| formula | space group | system | method | result |
|---|---|---|---|---|
| TaW5(110) slab | C2/m | 6.0 Å thick | HSE06 | mean density of states in a window of roughly ±0.2 eV centred on E_F 0.586 states/eV per atom |
| MoNiB2 | - | (001) film, about 13 Å thick (on the ordered crystal's own axes), with Co for the outermost Ni | HSE12 | mean density of states in a window of roughly ±0.2 eV centred on E_F 0.213 states/eV per atom; spin polarization near E_F 0.73 %; maximum local spin moment 1.741 μB |
| LaNiSc2(110) slab | P4/mmm | 4.6 Å thick | r²SCAN | mean density of states in a window of roughly ±0.2 eV centred on E_F 1.091 states/eV per atom |
| ZrAu3 | Pmmn | (100) surface, 9.6 Å film | r²SCAN | mean density of states in a window of roughly ±0.2 eV centred on E_F 0.623 states/eV per atom |
| matlockite-type cerium oxychloride(100) slab | - | 6.0 Å thick | LDA | mean density of states in a window of roughly ±0.2 eV centred on E_F 3.532 states/eV per atom; spin polarization near E_F 99.39 %; maximum local spin moment 0.953 μB |
| Ba4Ca2Sr3(010) slab | C2/m | 10.0 Å thick | HSE06 | mean density of states in a window of roughly ±0.2 eV centred on E_F 1.225 states/eV per atom |
| TeZr3(110) slab | P4/mmm | 7.8 Å thick | HSE06 | mean density of states in a window of roughly ±0.2 eV centred on E_F 0.849 states/eV per atom |
| Au2GaZr | - | (110) film, with a thickness of about 9 Å | MS-PBEl | mean density of states in a window of roughly ±0.2 eV centred on E_F 0.652 states/eV per atom |